Simulation summary

acid hydrolysis of the Ge–O bond in Ge(OH)3-OSi(OH)3 (a cluster model of SiGe oxide) with aqueous H3O⁺, extra explicit waters: 3, etchant: 1 M, mechanism: associative by ωB97M-V/SMD//B3LYP-D4 (remark: this method missed its lab check; in ωB97M-V/SMD it lies below a neighboring minimum, so is no barrier from that side; probably too high, as the hydronium must stay beside the bond) -> first transition-state free energy referenced to the reactants at infinite separation (germanium–oxygen bond formation, 25 °C) 43.3 kJ mol⁻¹, Gibbs free energy of the second transition state (H transfer) relative to the separated reactants at 25 °C 60.7 kJ mol⁻¹, TS3 free energy vs. free reactants (H transfer with Ge-O bond rupture, 25 °C) 63.2 kJ mol⁻¹
interstitial Cl in loosely packed, low-density amorphous InGaZnO4 (5.53 g/cm³), at a site where it is a chloride anion at net charge -1, Cl bound to Zn neighbors at 2.27 and 2.49 Å, electron chemical potential at the CBM, μ_Cl = ½μ(Cl2) by HSE06 (relaxed in HSE06) (remark: a learned potential made the glass; not checked against measurements; one site in one model; the glass itself moved as HSE06 relaxed it) -> E_f (q = -1) -1.44 eV
monoclinic HfO2 (space group P2_1/c, monoclinic), pair made of a vacant oxygen site and a zirconium-on-hafnium substitution (Va_O–Zr_Hf), charge 0, on the O site with 4 Hf at 2.14 to 2.25 Å, atom: Zr with 6 O at 2.05 to 2.25 Å, part of the defect by PBEsol ΔSCF on r2SCAN geometries (remark: such values missed their lab check, which had only other elements) -> Zr 3d core-level shift with respect to Zr_Hf in the 0 charge state -0.88 eV
bare Rh(111) surface, C atom (in C10H10Co2O4; bonded to C and 2 Co, and to 3 Rh of the surface) of reacted dicobalt hexacarbonyl tert-butylacetylene (split into C10H10Co2O4 (on Rh) and 2 × CO (on Rh)), θ = 1.01 nm⁻² by r2SCAN ΔSCF on r2SCAN+rVV10 geometries (remark: its lab check passed, but had no case like this; other products may be lower) -> C 1s BE (vs. E_F, one-point calibration to experiment) 283.98 eV